{"formula": "ordered Sn0.5Ge0.5Se2", "sg": "#82", "xc": "rev-vdW-DF2", "remark": "doubtful: it relaxed to a cell whose proportions differ from the given one's by over 8%", "V/N [A^3/atom]": 29.4}